DFT results

Calculations on the (112) surface of Cd2SiSeF6 (space group I-42d) with r2SCAN meta-GGA yield a surface energy σ of 0.4 J/m2. With r2SCAN meta-GGA, we obtain for the (10-11) surface of CaThPd6B (space group R3m) a surface energy σ of 1.1 J/m2.